According to rev-vdW-DF2, Ti(HN(CH3)2)Cp(NH) adsorbed on N/Ti-terminated TiN(100) has a net Bader charge on the adsorbate of 0.09 e, a work function change on adsorption (one adsorbate per 1.34 nm²) of -0.53 eV and a highest harmonic wavenumber of the adsorbate of 3396 cm-1.

According to transition-state theory on r2SCAN-D4//PBE0-D3(BJ) with Lindemann falloff, the gas-phase reaction Ta(N(CH3)2)5 → TaH(N(CH3)2)4 + CH3NCH2 (remark: the same calculation in ωB97M-V missed its lab check on main-group rates; the saddle lies below the separated products) has a log10 of the rate constant in s⁻¹ (300 °C, in 100 Pa of N2) of -1.2.

At the r2SCAN+rVV10 level, wurtzite AlN with 4.17% Be and 4.17% Ge on the cation sublattice (stress-free, one quasi-random Al44Be2Ge2N48 cell) shows an effective coordination number of N of 4.0 and a mean bond length of N of 1.884 Å.

At the r2SCAN meta-GGA level, ZrO2 (Pca2₁) doped with Si at 6.25% of the cation sublattice ((001) film at -2% biaxial strain, one quasi-random Zr30Si2O64 cell, uniform polarization reversal through the tetragonal structure) (remark: the same calculation in r2SCAN+rVV10 missed its lab check; real films switch at far lower fields) shows an intrinsic coercive field from the path's steepest slope (forward) of 16.1 MV/cm and an intrinsic coercive field from the path's steepest slope (backward) of 16.7 MV/cm.

At the HSE06 on r2SCAN geometries level, an H atom (neighbours In at 1.78 Å (which has 4 O), In at 2.03 Å (5 O); nearest O at 2.47 and 2.73 Å) at an O vacancy holding one H (charge +1; as H on metal; the missing O was bonded to 3 In; nearest metals In at 2.0 Å, In at 2.1 Å, In at 2.3 Å, Zn at 3.1 Å and In at 3.1 Å) in InGaZnO4 (amorphous) (remark: such values missed their lab check, which had only other elements; a learned potential made the glass) shows a quadrupole coupling C_Q of ²H of 0.064 MHz and a field-gradient asymmetry η of 0.23.

According to r2SCAN+rVV10, the reaction P=O + NH3 → P(NH2)-OH of one molecule with one P=O bond in borophosphosilicate glass (Si28B6P4O75, B:P:Si = 3:2:14) (at one 1.45 Å bond picked as typical, with the attacked P bonded to O at 1.45, O at 1.57, O at 1.57 and O at 1.60 Å, and the double bond's O to 1 P, at the transition state) (remark: the glass is a bond-switching model) has an imaginary wavenumber with the rest of the glass held still of 1336 cm-1, a distance from the attacked P to the double bond's O of 1.55 Å, a distance from the attacked P to the molecule's N of 1.82 Å, a distance from the molecule's N to the transferred H of 1.31 Å and a distance from the double bond's O to the transferred H of 1.23 Å.

At the RPBE//rev-vdW-DF2 level, CCCCC(ads) → CCCC(ads) + C(ads) on Mo(110) (remark: not checked against measurements) shows a reaction energy (each species adsorbed separately) of -0.59 eV.

At the r2SCAN meta-GGA level, an added fluorine atom in amorphous Ti37Al27C36 (mean over cells) (remark: not checked against measurements; a cell of the glass isn't fully settled; the glass itself settled at a site, which makes this unsure; a site's energy may be too low, if the glass itself settled; a most stable site has a host atom moved to another place, and a lower one may have been missed; a learned potential made the glass) shows a zero-point correction to the solution energy at the most stable site (from F2 gas) of 0.03 eV and a zero-point correction to the activation energy of diffusion of -0.01 eV.

At the r2SCAN meta-GGA level, the Ta(i) defect in 4H-SiC (in its lowest form at each charge) (remark: not checked against measurements) shows a lowest principal value of the elastic dipole (positive if it expands the crystal) (charge +2, Fermi level at the valence band top) of 24.7 eV, a middle principal value of the elastic dipole (positive if it expands the crystal) (charge +2, Fermi level at the valence band top) of 27.0 eV and a highest principal value of the elastic dipole (positive if it expands the crystal) (charge +2, Fermi level at the valence band top) of 27.6 eV.

At the r2SCAN on r2SCAN+rVV10 geometries level, reacted ZnEt2 (split into C2H5Zn (on Ru) and C2H5 (on Ru)) on bare RuAl (110) substrate (coverage 1.00 per nm²) (remark: other products may be lower) shows a work function with the adsorbate of 4.25 eV.

At the scalar-relativistic LDA level, an isolated pair of neutral Ti and Pt atoms (lowest electronic state found, relative to the separate atoms) (remark: not checked against measurements; lacks spin-orbit coupling, which matters here) shows an interaction energy (1.6 Å apart) of -0.242 eV, an interaction energy (1.8 Å apart) of -5.100 eV and an interaction energy (2 Å apart) of -6.490 eV.

At the HSE06 hybrid DFT level, Sn_Ga + H near the interface of amorphous HfO2 on amorphous InGaZnO4 (6.2 Å into the amorphous InGaZnO4 from interface 1) (remark: one site in one model; one charge is only metastable; the glass itself may hold the carrier; this method missed its lab check) shows a transition level above valence band of amorphous InGaZnO4 (+2/+1) of 3.53 eV and a transition level above valence band of amorphous InGaZnO4 (+2/0) of 2.93 eV.

According to rev-vdW-DF2, a bilayer of WSSe (S-W-Se from the bottom) in AbA CbC stacking (sites lettered from the bottom, anions in capitals) (remark: not checked against measurements) has an electrostatic potential step (vacuum above minus below) of 1350.2 mV, an interlayer shear mode of rigid layers of 11.3 cm-1 and an interlayer breathing mode of rigid layers of 25.2 cm-1.

According to ωB97M-V//r2SCAN+rVV10, the etch reaction YF3(s) + Hhfac(g) → YF2(hfac)(g) + HF(g) of bulk YF3 (space group Pnma) (remark: only r2SCAN+rVV10 has a lab check's verdict) has an overall reaction energy per atom removed of 3.98 eV.

At the r2SCAN on HSE06 geometries level, a C(i)-Zn(Si) pair in Si (charge -1, spin 1/2, about C2v symmetry) (remark: a lower, rearranged state exists) shows a net spin on all the C atoms of 0.57 electrons, a net spin on all the Si atoms of 0.42 electrons and a net spin on all the Zn atoms of 0.01 electrons.

At the r2SCAN+rVV10 level, an unsupported 6-cation-layer (100) slab cleaved from ferroelectric o-ZrO2 (Pca21) (polar axis c, with 2 NH3 taken up on each face per 26 Å² cell) (remark: not checked against measurements; sensitive to the arrangement of H; the k-mesh can miss a band edge) shows an ionisation energy (mean of both faces) of 4.46 eV.

According to scalar-relativistic r2SCAN, the isolated neutral C–Mg diatomic system (lowest electronic state found, classical scattering by the repulsive part of the potential, Mg striking C at rest, by laboratory energy) (remark: not checked against measurements) has a nuclear stopping cross section (at 302 eV) of 226 eV Å², a nuclear stopping cross section (at 907 eV) of 333 eV Å², a nuclear stopping cross section (at 3024 eV) of 453 eV Å² and a nuclear stopping cross section (at 9071 eV) of 465 eV Å².

At the optB88-vdW//r2SCAN+rVV10 level, the reaction Mo(CO)6 → Mo(CO)5* + CO at a full inhibitor layer of butyl(dimethylamino)dimethylsilane (bound by SiMe2(nBu)(NMe2) + H* → SiC6H15* + C2H7N; 2.7 per nm²) on amorphous Al2O3 with 7.2 OH per 100 Å² of surface (1.11 nm² cell) (remark: not checked against measurements; from a constrained structure, not a true saddle; one patch of a glass that a learned potential made; the slab has a lower form) shows a transition-state energy (relative to the separated reactants) of 5.14 eV and an activation barrier (from the adsorbed state) of 5.79 eV.

According to transition-state theory on rev-vdW-DF2//r2SCAN+rVV10, (cyclopentadienyl)tris(dimethylamido)hafnium adsorbed on a full inhibitor layer of butanoic acid (bound by nPrCOOH + NH2* → C4H7O2* + NH3; 4.3 per nm²) on amorphous Si3N4 with 4.3 NH2 and 4.3 NH per nm² (1.16 nm² cell) (remark: not checked against measurements; one patch of a glass that a learned potential made; the slab has a lower form; with estimated vibrations) has a Arrhenius activation energy of molecular desorption (250 °C) of 0.66 eV, a log10 of the rate constant of molecular desorption in s⁻¹ (150 °C) of 11.2 and a log10 of the rate constant of molecular desorption in s⁻¹ (250 °C) of 12.7.

According to BEEF-vdW on rescaled rev-vdW-DF2 geometries, Ni_W in W(110) (site depth 2.2 Å) (remark: the same calculation in rev-vdW-DF2 missed its lab check on pure metals) has a substitution energy (Ni taken from ferromagnetic solid Ni, W returned to solid W) of 0.96 eV and a segregation energy (from the like site 4.4 Å deep, negative if this site is favored) of -0.13 eV.

According to LDA on r2SCAN+rVV10 geometries, an m-HfO2 (001) slab in vacuum (P21/c, 6 cation layers) (with 2 × (O replaced by 2 F) on each face per 26 Å² cell) (remark: not checked against measurements) has a surface energy (mean of both faces, relative to the crystal and free HF and H2O at 0 K) of -1.0 J/m2, an energy relative to the bulk monoclinic (P21/c) phase and free HF and H2O at 0 K of -278.6 meV per cation, an energy change from the bare film (per O replaced by 2 F, taking up HF and giving off H2O, negative if favorable) of -2.471 eV and a magnitude of the difference between its faces' vacuum levels of 0.00 eV.

At the rev-vdW-DF2 level, gaseous MoCl5, the monomer of Mo2Cl10 (from the crystal with space group C2/m, 3 formula units per primitive cell) shows a dipole moment of 0.63 D and a lowest harmonic wavenumber of 49 cm-1.

According to HSE06 on r2SCAN geometries, an O atom (bonded to 1 In and 3 Zn; 2.63 Å from the defect) at an O vacancy (charge 0; the missing O was bonded to 1 In and 3 Zn; nearest metals Zn at 1.7 Å, Zn at 1.9 Å, In at 2.2 Å, Zn at 2.4 Å and Zn at 3.1 Å) in amorphous In-Zn oxide (In:Zn = 1:3) (remark: such values missed their lab check; a learned potential made the glass; it may ionize in a larger cell) has a quadrupole coupling C_Q of ¹⁷O of 4.92 MHz.

According to HSE06 hybrid DFT, a N(O)-Ge(Si) pair in α-quartz SiO2 (charge 0, spin 1/2, about C1 symmetry, nucleus: O with 2 Si at 1.61 Å, 2.67 Å from the atom with the most spin) has a net p spin on the atom (in its PAW sphere) of 0.031 electrons.